Simulation summary

* LaIrIn2 (Cmcm), (010) surface, 5.1 Å film: r2SCAN+SOC surface formation energy 0.97 J/m2
* tetragonal Os2Si2Y (1 0 0) surface (I4/mmm, No. 139), 4.1 Å thick film: PBEsol surface formation energy 2.55 J/m2
* tetragonal BPt (1 0 0) surface (I4/mmm, No. 139), 7.6 Å thick film: HISS+SOC (remark: doubtful: it includes the strain energy of another functional's geometry) surface formation energy 2.32 J/m2
* MnSi2 (I4/mmm), (001) surface, 14.6 Å film: HISS (remark: doubtful: it includes the strain energy of another functional's geometry) surface formation energy 1.41 J/m2